Calculated properties

With rev-vdW-DF2, we obtain for Hf(NH3)Cp2 adsorbed on Hf/N-terminated HfN(100) (remark: some starts fell apart, so it may be short-lived) a hafnium–nitrogen bond length in the adsorbate of 2.40 Å.